DFT results

In experiments on Ga0.5In0.5P (alloy, F-43m), the band gap is 1.85 eV (direct). With HSE06@PBE, we obtain for CuAu-ordered InGaP2 (P-4m2) a calculated minimum direct energy gap of 1.754 eV.